DFT results

* Sc6Te4S [C2/m]: PET-OMat-S (machine-learned potential) mean atomic volume 24.9 A^3/atom
* NiVO4 [C2/m]: SevenNet-0 (machine-learned potential) mean atomic volume 11.8 A^3/atom
* Cd2SnSe3S [P1]: PET-OMAD-S (machine-learned potential) mean atomic volume 27.0 A^3/atom
* Hf3ZrCo4Ni4In4 [P-43m]: HSE12s mean atomic volume 15.8 A^3/atom
* Cs2PbCl2Br2 [I4/mmm]: PET-OMAD-S (machine-learned potential) mean atomic volume 39.9 A^3/atom
* ScGeBiTe4 [R3m]: rev-vdW-DF2 mean atomic volume 30.5 A^3/atom
* Ni3Ga2Al [P-3m1]: SevenNet-0 (machine-learned potential) mean atomic volume 12.2 A^3/atom
* BaYF5 [Immm]: GGA-PBEsol mean atomic volume 21.2 A^3/atom
* BaSr3Sb2O [I4mm]: SevenNet-l3i5 (machine-learned potential) mean atomic volume 32.5 A^3/atom
* Al2PAs [P21/m]: r2SCAN+D4 mean atomic volume 22.2 A^3/atom
* Mo3WRh8 [Cm]: r²SCAN mean atomic volume 14.2 A^3/atom
* Ag2ZnSi2 [C2/m]: r²SCAN mean atomic volume 17.9 A^3/atom